Calculated properties

Calculations on the hydrogen–boron complex (H_i–B_In) in indium phosphide (charge 0, spin 1/2, about C3v symmetry, nucleus: P with 1 H at 1.94 Å and 3 In at 2.54 Å, with the most spin) with DFT-HSE06 (remark: this charge is never the stable one; the isotropic part lacks core polarization) yield a smallest-magnitude principal value of the ³¹P hyperfine tensor of 255 MHz, a ³¹P principal hyperfine coupling constant (intermediate in magnitude) of 255 MHz and a largest-magnitude principal value of the ³¹P hyperfine tensor of 848 MHz.